{"formula": "triclinic C14H12N2O3", "sg": "P-1, triclinic", "xc": "r²SCAN+rVV10", "minimum hydrogen–nitrogen bond distance d_min [angstrom]": 1.03, "minimum carbon–hydrogen bond distance d_min [angstrom]": 1.08, "minimum carbon–oxygen bond distance d_min [angstrom]": 1.22, "minimum carbon–nitrogen bond distance d_min [angstrom]": 1.34, "minimum C–C interatomic distance [angstrom]": 1.38}
{"formula": "monoclinic NpU2Tl3Te6", "sg": "C2/m, monoclinic", "xc": "r²SCAN+rVV10", "minimum neptunium–tellurium bond distance d_min [angstrom]": 3.16, "minimum uranium–tellurium bond distance d_min [angstrom]": 3.16, "minimum thallium–tellurium bond distance d_min [angstrom]": 3.44}
{"formula": "monoclinic GaCoNi2", "sg": "C2/m, monoclinic", "xc": "DFT (r2SCAN)", "minimum Co–Co interatomic distance [angstrom]": 2.42, "minimum nickel–gallium bond distance d_min [angstrom]": 2.47, "minimum Ni–Ni interatomic distance [angstrom]": 2.49}
{"formula": "monoclinic SnY4TeSe2", "sg": "P2/m, monoclinic", "xc": "r²SCAN+rVV10", "minimum yttrium–selenium bond distance d_min [angstrom]": 2.89, "minimum yttrium–tin bond distance d_min [angstrom]": 2.99, "minimum yttrium–tellurium bond distance d_min [angstrom]": 3.07}
{"formula": "tetragonal InMg2Rb2Cl7", "sg": "I4/mmm, tetragonal", "xc": "r²SCAN+rVV10", "minimum magnesium–chlorine bond distance d_min [angstrom]": 2.47, "minimum rubidium–chlorine bond distance d_min [angstrom]": 3.24, "minimum indium–chlorine bond distance d_min [angstrom]": 3.47}
{"formula": "orthorhombic Au6Ba5", "sg": "Cmmm, orthorhombic", "xc": "DFT (r2SCAN)", "minimum Au–Au interatomic distance [angstrom]": 2.79, "minimum barium–gold bond distance d_min [angstrom]": 3.30}
{"formula": "monoclinic BiIn2Au4", "sg": "C2/c, monoclinic", "xc": "DFT (r2SCAN)", "minimum Au–Au interatomic distance [angstrom]": 2.80, "minimum gold–indium bond distance d_min [angstrom]": 2.81, "minimum gold–bismuth bond distance d_min [angstrom]": 2.99}
{"formula": "Ni13As2", "sg": "P-1", "xc": "DFT (r2SCAN)", "minimum nickel–arsenic bond distance d_min [angstrom]": 2.38, "minimum Ni–Ni interatomic distance [angstrom]": 2.43}
{"formula": "tetragonal Pa2SrRb2O7", "sg": "I4/mmm, tetragonal", "xc": "DFT (r2SCAN)", "minimum protactinium–oxygen bond distance d_min [angstrom]": 2.03, "minimum rubidium–oxygen bond distance d_min [angstrom]": 2.82, "minimum strontium–oxygen bond distance d_min [angstrom]": 2.88}
{"formula": "monoclinic Mg2Cs2Te3", "sg": "C2/m, monoclinic", "xc": "r²SCAN+rVV10", "minimum magnesium–tellurium bond distance d_min [angstrom]": 2.69, "minimum cesium–tellurium bond distance d_min [angstrom]": 3.70}
{"formula": "tetragonal Mg3Sc2", "sg": "P4/mmm, tetragonal", "xc": "DFT (r2SCAN)", "minimum Mg–Mg interatomic distance [angstrom]": 3.09, "minimum scandium–magnesium bond distance d_min [angstrom]": 3.09}
{"formula": "cubic PtMoZrHf", "sg": "F-43m, cubic", "xc": "DFT (r2SCAN)", "minimum hafnium–molybdenum bond distance d_min [angstrom]": 2.86, "minimum zirconium–platinum bond distance d_min [angstrom]": 2.86}
{"formula": "hexagonal ordered Zr0.5Ti0.5Rh3", "sg": "P63/mmc, hexagonal", "xc": "DFT (r2SCAN)", "minimum Rh–Rh interatomic distance [angstrom]": 2.73, "minimum zirconium–rhodium bond distance d_min [angstrom]": 2.73, "minimum titanium–rhodium bond distance d_min [angstrom]": 2.74}
{"formula": "monoclinic NpAcLiO5", "sg": "C2/c, monoclinic", "xc": "DFT (r2SCAN)", "minimum lithium–oxygen bond distance d_min [angstrom]": 1.97, "minimum neptunium–oxygen bond distance d_min [angstrom]": 2.00, "minimum actinium–oxygen bond distance d_min [angstrom]": 2.46}
{"formula": "orthorhombic Co3B", "sg": "Cmcm, orthorhombic", "xc": "DFT (r2SCAN)", "minimum cobalt–boron bond distance d_min [angstrom]": 2.03}
{"formula": "LaYInAl", "sg": "F-43m", "xc": "DFT (r2SCAN)", "minimum lanthanum–aluminum bond distance d_min [angstrom]": 3.28, "minimum lanthanum–indium bond distance d_min [angstrom]": 3.28, "minimum yttrium–indium bond distance d_min [angstrom]": 3.28}
{"formula": "cubic Na3AsSe4", "sg": "I-43m, cubic", "xc": "r²SCAN+rVV10", "minimum arsenic–selenium bond distance d_min [angstrom]": 2.34, "minimum sodium–selenium bond distance d_min [angstrom]": 2.99}
{"formula": "orthorhombic Bi2RhCa3", "sg": "Pnma, orthorhombic", "xc": "r²SCAN+rVV10", "minimum rhodium–bismuth bond distance d_min [angstrom]": 2.74, "minimum calcium–rhodium bond distance d_min [angstrom]": 2.95}
{"formula": "triclinic CrLiBO3", "sg": "P-1, triclinic", "xc": "r²SCAN+U", "minimum boron–oxygen bond distance d_min [angstrom]": 1.36, "minimum lithium–oxygen bond distance d_min [angstrom]": 1.88, "minimum chromium–oxygen bond distance d_min [angstrom]": 2.04}
{"formula": "rhombohedral BiCe6S12", "sg": "R-3, rhombohedral", "xc": "r²SCAN+rVV10", "minimum bismuth–sulfur bond distance d_min [angstrom]": 2.72, "minimum cerium–sulfur bond distance d_min [angstrom]": 2.77}
{"formula": "monoclinic SnSc4Te4", "sg": "C2/m, monoclinic", "xc": "r²SCAN+rVV10", "minimum scandium–tin bond distance d_min [angstrom]": 2.89, "minimum scandium–tellurium bond distance d_min [angstrom]": 2.90}
{"formula": "monoclinic NbON", "sg": "C2/m, monoclinic", "xc": "DFT (r2SCAN)", "minimum niobium–oxygen bond distance d_min [angstrom]": 1.91, "minimum niobium–nitrogen bond distance d_min [angstrom]": 1.97}
{"formula": "Au2InSb", "sg": "Amm2", "xc": "DFT (r2SCAN)", "minimum gold–antimony bond distance d_min [angstrom]": 2.78, "minimum gold–indium bond distance d_min [angstrom]": 2.83}
{"formula": "monoclinic NaCsGe2Br6", "sg": "C2/c, monoclinic", "xc": "r²SCAN+rVV10", "minimum germanium–bromine bond distance d_min [angstrom]": 2.45, "minimum sodium–bromine bond distance d_min [angstrom]": 2.86, "minimum cesium–bromine bond distance d_min [angstrom]": 3.57}
{"formula": "tetragonal Pt4PdCoFe2", "sg": "P4mm, tetragonal", "xc": "DFT (r2SCAN)", "minimum cobalt–platinum bond distance d_min [angstrom]": 2.61, "minimum iron–platinum bond distance d_min [angstrom]": 2.64, "minimum Pd–Pd interatomic distance [angstrom]": 2.72}
{"formula": "CaY5Al4", "sg": "P4/mmm", "xc": "DFT (r2SCAN)", "minimum yttrium–aluminum bond distance d_min [angstrom]": 3.11, "minimum Ca–Ca interatomic distance [angstrom]": 3.60}
{"formula": "orthorhombic OsPb2O5", "sg": "Immm, orthorhombic", "xc": "DFT (r2SCAN)", "minimum osmium–oxygen bond distance d_min [angstrom]": 1.91, "minimum lead–oxygen bond distance d_min [angstrom]": 2.40}
{"formula": "orthorhombic Zn6Ir11B5", "sg": "Pmm2, orthorhombic", "xc": "DFT (r2SCAN)", "minimum iridium–boron bond distance d_min [angstrom]": 2.09, "minimum Zn–Zn interatomic distance [angstrom]": 2.51, "minimum iridium–zinc bond distance d_min [angstrom]": 2.61, "minimum zinc–boron bond distance d_min [angstrom]": 2.61}
{"formula": "orthorhombic Ga9Pd2Yb3", "sg": "Immm, orthorhombic", "xc": "DFT (r2SCAN)", "minimum Ga–Ga interatomic distance [angstrom]": 2.54, "minimum palladium–gallium bond distance d_min [angstrom]": 2.62, "minimum ytterbium–gallium bond distance d_min [angstrom]": 3.04}
{"formula": "triclinic C21H14O2Se", "sg": "P1, triclinic", "xc": "r²SCAN+rVV10", "minimum carbon–hydrogen bond distance d_min [angstrom]": 1.08, "minimum carbon–oxygen bond distance d_min [angstrom]": 1.21, "minimum C–C interatomic distance [angstrom]": 1.36, "minimum carbon–selenium bond distance d_min [angstrom]": 1.92}
{"formula": "cubic ZnCu4Hf", "sg": "F-43m, cubic", "xc": "DFT (r2SCAN)", "minimum Cu–Cu interatomic distance [angstrom]": 2.41, "minimum copper–zinc bond distance d_min [angstrom]": 2.84, "minimum hafnium–copper bond distance d_min [angstrom]": 2.84}
{"formula": "orthorhombic Pt6IrFe2", "sg": "Fmmm, orthorhombic", "xc": "DFT (r2SCAN)", "minimum iron–platinum bond distance d_min [angstrom]": 2.65, "minimum iron–iridium bond distance d_min [angstrom]": 2.67}